With r2SCAN meta-GGA, we obtain for AsP2BrO8 [#12] a nearest neighbours (P–O) of 1.49 Å, a nearest neighbours (As–O) of 1.80 Å and a nearest neighbours (Br–O) of 2.03 Å.
With r2SCAN meta-GGA, we obtain for Ra6NpO8 [#225] a nearest neighbours (Np–O) of 2.19 Å and a nearest neighbours (Ra–O) of 2.81 Å.
With r2SCAN meta-GGA, we obtain for Nb6MnCu [#139] a nearest neighbours (Nb–Cu) of 2.78 Å, a nearest neighbours (Nb–Mn) of 2.78 Å and a nearest neighbours (Nb–Nb) of 2.80 Å.
With r2SCAN meta-GGA, we obtain for Ca2AgGa3Ge4 [P-4m2] a nearest neighbours (Ga–Ge) of 2.44 Å, a nearest neighbours (Ag–Ge) of 2.65 Å and a nearest neighbours (Ca–Ag) of 3.37 Å.
Calculations on RbFeP2O7 [P21/c] with r2SCAN+U yield a nearest neighbours (P–O) of 1.50 Å, a nearest neighbours (Fe–O) of 1.96 Å and a nearest neighbours (Rb–O) of 2.86 Å.
With r2SCAN meta-GGA, we obtain for La11Cu4Al9 [#65] a nearest neighbours (Cu–Al) of 2.84 Å, a nearest neighbours (La–Cu) of 2.97 Å and a nearest neighbours (La–Al) of 3.27 Å.
Calculations on Tl2MgSnSe4 [#121] with r2SCAN+rVV10 yield a nearest neighbours (Sn–Se) of 2.55 Å, a nearest neighbours (Mg–Se) of 2.61 Å and a nearest neighbours (Tl–Tl) of 3.38 Å.
With r2SCAN meta-GGA, we obtain for MnFeIrAl [#216] a nearest neighbours (Fe–Al) of 2.58 Å, a nearest neighbours (Mn–Fe) of 2.58 Å and a nearest neighbours (Mn–Ir) of 2.58 Å.